Computed values

compound  symmetry  theory  remark  result
AgCu2PdF8  C2/m  r2SCAN  may be too low, without LO-TO splitting  ω_max 493 cm⁻¹
Mg2B24C  P-4n2  r2SCAN  -  square root of the c-axis mean-square displacement (MSD) of Mg at 298 K 0.091 Å; rms thermal displacement of Mg atoms normal to the c axis at 298 K 0.080 Å; square root of the c-axis mean-square displacement (MSD) of B at 298 K 0.057 Å; rms thermal displacement of B atoms normal to the c axis at 298 K 0.056 Å; square root of the c-axis mean-square displacement (MSD) of C at 298 K 0.056 Å; rms thermal displacement of C atoms normal to the c axis at 298 K 0.051 Å